PBEsol on HSE06 geometries run on C (Fd-3m, cubic), point defect Ga_C, charge +1, spin 1, about C3v symmetry, nucleus: C with 3 C at 1.51 Å and 1 Ga at 1.76 Å, 2.95 Å from the atom with the most spin (remark: probably depends on the cell's size) finished: isotropic ¹³C hyperfine coupling a = -2.24 MHz, axial ¹³C hyperfine coupling b (A∥ = a + 2b) = -0.59 MHz, net spin on the atom (in its Voronoi cell) = 0.013 electrons
RPBE//rev-vdW-DF2 run on SiBrI₃(ads) → SiBrI₂(ads) + I(ads) on clean Si-terminated ZrSi₂(021), axes c < a < b (remark: not checked against measurements; an adsorbed state has a lower form, perhaps behind a barrier) finished: reaction energy (each species adsorbed separately) = -1.67 eV
PBEsol ΔSCF on r²SCAN+rVV10 geometries run on bare monoclinic HfO2(001), As atom (bonded to 3 H, and to Hf of the surface) of intact adsorbed AsH3, coverage 0.95 per nm² (remark: its lab check passed, but had no case like this; the surface is metastable, as it has a lower form; its calibration, in a metal, may not carry over) finished: core-level As 3d5/2 binding energy (from the vacuum level of the adsorbate-free surface, calibrated to one measured line) = 48.65 eV
DFT (r2SCAN) run on Si DB (back-bond neighbors: 1 Ge, 1 O, 1 Si) near the SiO₂/strained Si₀.₅Ge₀.₅(001) interface (in-plane lattice constant of Si), 0.7 Å into the Si0.5Ge0.5 from interface 2, total charge 0, reaction: Si• + HF → Si-F + H (remark: one path at one site in one model; the released atom ends up bonded, not free; an end point may not be fully relaxed; the path dips below its start; not checked against measurements) finished: energy of the initial state relative to the neutral dangling bond alone and HF in the gas = 0.29 eV
rev-vdW-DF2 run on SiClN(CH₃)₂(ads) → N(CH₃)₂(ads) + SiCl(ads) on HfSi(210) (Si termination, cell axes b < c < a) (remark: not checked against measurements) finished: reaction energy (each species adsorbed separately) = 0.46 eV
B3LYP-D4/C-PCM with no outer waters run on aqueous [Y(C2H3O2)(OH)(H2O)5]⁺, distorted dodecahedral, singlet, ligand bound by 2 carboxyl O; ligand, in any protonation state: acetate finished: highest harmonic wavenumber = 3842 cm-1
RPBE on rescaled r²SCAN geometries run on Ta₂Si (I4/mcm, tetragonal), freestanding (110) thin film (t = 0.29 nm), 3 atomic layers, both faces Ta-terminated and cut 0.75 Å above the next Si layer (remark: the relaxation wasn't fully converged; functionals differ widely on its moments; another spin state competes) finished: largest atomic magnetic moment = 0.13 μB, lowest atomic magnetic moment (negative if opposed to the largest) = 0.00 μB, net sum of the atomic magnetic moments (per 4-atom cell) = 0.16 μB
PBEsol ΔSCF on r²SCAN+rVV10 geometries run on clean Cu(111), Sb atom (bonded to 3 N, and to 2 Cu of the surface) of intact adsorbed Sb(NMe2)3, coverage 1.14 per nm² (remark: not checked against measurements) finished: core-level Sb 3d5/2 binding-energy shift (relative to Sb bonded to 3 N in gaseous Sb(NMe2)3, after adding the adsorbate-free surface's work function) = -1.76 eV
ωB97M-V/SMD//B3LYP-D4 run on attack of aqueous OH⁻ that breaks the Si–Si bond of the Si cluster model SiH₃-SiH₃, 2 further explicit waters, etchant at 1 mol/L, associative path (remark: this method missed its lab check) finished: electronic energy of the reactant complex relative to the separated reactants = -14.7 kJ/mol, electronic energy of the first transition state relative to the separated reactants (Si-O forms) = -14.4 kJ/mol, electronic energy of the first intermediate relative to the separated reactants (adduct) = -30.3 kJ/mol, electronic energy of the second transition state relative to the separated reactants (Si-Si breaks) = -15.8 kJ/mol, electronic energy of the second intermediate relative to the separated reactants (with the bond broken and a new group on the center) = -35.6 kJ/mol, electronic energy of the third transition state relative to the separated reactants (H transfer) = -22.4 kJ/mol
TASK run on V_O near the a-HfO₂/a-Al₂O₃ interface, 0.1 Å into the amorphous Al2O3 from interface 1 (remark: one site in one model; the glass itself may hold the carrier; the same calculation in HSE06 missed its lab check) finished: transition level above valence band of amorphous HfO2 (-1/-2) = 5.17 eV
optB88-vdW//rev-vdW-DF2 run on CH₃ adsorbate on Si-terminated NbSi₂(10-12) bearing 16.3 F atoms nm⁻², 1.53 nm² cell (remark: the same calculation in rev-vdW-DF2 missed its lab check on clean surfaces; the surface itself rearranges; the layer rearranges into a higher form than its reference, and a lower one may exist; the layer has a lower arrangement that the search missed; may include a further rebuilding of the surface) finished: adsorption energy (negative if bound) = -2.22 eV, change in adsorption energy from the clean surface (positive if weaker) = 0.27 eV
PBEsol on HSE06 geometries run on HfO2 on Si(001), O vacancy with added F (charge +1; 0.5 Å into the amorphous HfO2 from the interface; nearest its centre are F at 0.0 Å, Si at 1.7 Å and O at 2.5 Å) in a stack (remark: atoms' shifts narrowly missed their lab check; one small model of the interface) finished: initial-state O 1s binding-energy shift caused by the defect (mean over 2 atoms 3.8 Å from the defect's centre) = 0.17 eV, initial-state Si 2p binding-energy shift caused by the defect (one atom 4.0 Å from the defect's centre) = 0.26 eV, initial-state O 1s binding-energy shift caused by the defect (one atom 4.1 Å from the defect's centre) = 0.10 eV
optB88-vdW//rev-vdW-DF2 run on AlCl3 adsorbed on Al-terminated RuAl(100) precovered with 1.9 chd per nm², 1.61 nm² cell, chd: 1,3-cyclohexadiene (remark: the same calculation in rev-vdW-DF2 missed its lab check on clean surfaces) finished: adsorption energy (negative if bound) = -2.76 eV
RPBE//r²SCAN+rVV10 run on initially bare InP(110), after adsorbing 2.7 Cl per nm², reaction Cl(g) → Cl(surface), 1.47 nm² cell (remark: r2SCAN+rVV10 missed its lab check on metals; a rebuilt layer, which a real surface needn't reach) finished: mean reaction energy (from zero up to this coverage) = -2.90 eV
hybrid DFT (HSE06) run on H interstitial defect in the vicinity of the orthorhombic Hf₀.₅Zr₀.₅O₂(100)/a-Al₂O₃ interface, 1.4 Å into the amorphous Al2O3 from interface 1, bonded to 1 O at charge +1, bonded to 1 Hf + 1 Zr at charge -1, Fermi level at the VBM of orthorhombic Hf0.5Zr0.5O2, against H2 molecules (remark: one site in one model; its depth differs with its charge; not checked against measurements) finished: formation energy (charge +1) = -3.72 eV, formation energy (charge -1) = 4.87 eV
HSEsol run on rhombohedral LaAlO₃ (R-3c, rhombohedral), point defect Zn_Al, in its lowest form at each charge (remark: rough, as the host's stress is far from linear; not checked against measurements) finished: lowest principal value of the elastic dipole (positive if it expands the crystal) (charge -1, Fermi level at the valence band top) = 10.5 eV, middle principal value of the elastic dipole (positive if it expands the crystal) (charge -1, Fermi level at the valence band top) = 12.3 eV, highest principal value of the elastic dipole (positive if it expands the crystal) (charge -1, Fermi level at the valence band top) = 12.3 eV
DFT (r2SCAN) run on low-density a-InGaZnO₄ model with ρ = 4.75 g·cm⁻³, Ga atom (bonded to 4 O; 3.93 Å from the defect) at an O vacancy (charge 0; the missing O was bonded to 2 In and 1 Ga; nearest metals Ga at 1.4 Å, In at 2.0 Å, In at 2.0 Å, Ga at 3.1 Å and Zn at 3.1 Å) (remark: not checked against measurements; a learned potential made the glass; with the core hole its sign may differ) finished: initial-state Ga 1s binding-energy shift (relative to its element's mean in the defect-free film) = -0.12 eV, initial-state Ga 1s binding-energy shift (relative to the same atom without the defect) = -0.26 eV
DFT (r2SCAN) run on non-crystalline Ga₂O₃, O atom (bonded to 3 Ga; 2.90 Å from the defect) at an O vacancy (charge +2; the missing O was bonded to 3 Ga; nearest metals Ga at 2.1 Å, Ga at 2.1 Å, Ga at 2.2 Å, Ga at 3.1 Å and Ga at 3.1 Å) (remark: such values missed their lab check; a learned potential made the glass) finished: quadrupole coupling C_Q of ¹⁷O = 6.96 MHz, field-gradient asymmetry η = 0.34
RPBE on rescaled r²SCAN geometries run on Ru (P6₃/mmc, hexagonal), substitutional-interstitial W-N pair (W on the Ru site), 96-site supercell, 3.63 Å apart, sharing 2 host neighbours, N beside 6 Ru (remark: not checked against measurements; may not be converged with the k-mesh) finished: binding energy (positive if they attract) = 0.024 eV
LAK on r²SCAN geometries run on amorphous In-Ga-Zn oxide (In:Ga:Zn = 4:2:3), O atom (neighbours Ga at 1.93 Å (which has 4 O), In at 2.10 Å (3 O), In at 2.10 Å (5 O), Zn at 2.30 Å (5 O); 3.19 Å from the defect) at an O vacancy holding one H (charge 0; as H on metal; the missing O was bonded to 3 In and 1 Zn; nearest metals In at 1.9 Å, In at 2.4 Å, Zn at 2.5 Å, In at 2.6 Å and Zn at 3.6 Å) (remark: not checked against measurements; a learned potential made the glass; it may ionize in a larger cell; this form is never the stable one in HSE06) finished: isotropic ¹⁷O hyperfine coupling = -59.7 MHz, principal ¹⁷O hyperfine value (smallest in size) = -50.0 MHz, principal ¹⁷O hyperfine value (middle in size) = -50.3 MHz, principal ¹⁷O hyperfine value (largest in size) = -78.8 MHz
r²SCAN+rVV10 run on glassy Ta₃N₅, reaction Ta-N + H2 → Ta-H + H-N of one molecule with one Ta-N bond, at one 2.01 Å bond picked as typical, with the attacked Ta bonded to 6 N, and the leaving N to 4 Ta at angles of 87°, 94° and 152° to the bond, at the transition state (remark: a learned potential made the glass; the attacked bond doesn't fully break) finished: imaginary wavenumber with the rest of the glass held still = 1328 cm-1, distance from the attacked Ta to the leaving N = 2.02 Å, distance from the attacked Ta to the molecule's attacking H = 2.04 Å, distance from the molecule's attacking H to the transferred H = 1.04 Å, distance from the leaving N to the transferred H = 1.38 Å
RPBE//r²SCAN+rVV10 run on Ge(111), with one H on each top Ge atom, after replacing 7.2 H per nm² by Br, reaction H(surface) + 1/2 Br2(g) → Br(surface) + 1/2 H2(g), 1.25 nm² cell (remark: r2SCAN+rVV10 missed its lab check on metals) finished: mean reaction energy (from zero up to this coverage) = -0.96 eV
r²SCAN+rVV10 run on isolated S adatom on the bare ZrN(100) surface (remark: the program warned about an electronic state) finished: distance to the nearest Zr atom (at the easiest hop's saddle) = 2.32 Å, height above the clean surface's outermost atom (at the easiest hop's saddle) = 2.52 Å, Bader charge (at the easiest hop's saddle) = -1.11 e, magnitude of its Hirshfeld spin moment (at the easiest hop's saddle) = 0.00 μB
r²SCAN with semicore states run on amorphous indium-gallium oxide (2:1 In:Ga), O atom (bonded to 2 In and 2 Ga at 1.86 to 2.26 Å), defect-free, quenched sample 8 (remark: such values missed their lab check; a learned potential made the glass) finished: quadrupole coupling C_Q of ¹⁷O = -2.44 MHz